Q: What does DFT (r2SCAN) give for ZrIrB4 (Cmmm)?
A: The net spin moment is 0.00 μB/atom.

Q: What does DFT (r2SCAN) give for HgSeSO7 (P2_1)?
A: The net spin moment is 0.00 μB/atom.

Q: What does r²SCAN+rVV10 give for TlBiO2(NO3)2 (Pba2)?
A: The net spin moment is 0.00 μB/atom.

Task: estimate the DFT (r2SCAN) result for Pb2MgMoO6 (R3).
Answer: net spin moment 0.00 μB/atom

Task: estimate the DFT (r2SCAN) result for Ni2InGa2 (P-3m1).
Answer: net spin moment 0.00 μB/atom

Q: What does DFT (r2SCAN) give for KNaO (Cm)?
A: The net spin moment is 0.00 μB/atom.

Task: estimate the DFT (r2SCAN) result for CoTiS2 (P-3m1) (remark: the magnetic order is undecided).
Answer: net spin moment 0.17 μB/atom

Q: What does DFT (r2SCAN) give for chalcopyrite BeCN2?
A: The net spin moment is 0.00 μB/atom.

Task: estimate the DFT (PBEsol) result for LiTi2Ru3Si3 (Amm2).
Answer: net spin moment 0.00 μB/atom

Q: What does DFT (r2SCAN) give for Ca3Pt2 (R-3)?
A: The net spin moment is 0.00 μB/atom.

Task: estimate the DFT (r2SCAN) result for Co7Al8 (P4/m) (remark: the magnetic order is undecided).
Answer: net spin moment 0.00 μB/atom

Q: What does DFT (r2SCAN) give for Ba3WO6 (tribarium tungstate) (Fm-3m)?
A: The net spin moment is 0.00 μB/atom.